DFT results

| Crystal | Space group | System | Theory | Volume [A^3/atom] |
|---|---|---|---|---|
| Nb$_5$Ag$_2$ | #139 | under biaxial strain of +1.2% in the (110) plane | GGA-PBEsol | 17.5 |
| Pd$_2$AuAgSn$_4$ | #164 | uniaxially strained by +0.5% along [0001] | PET-OMat-S (machine-learned potential) | 22.4 |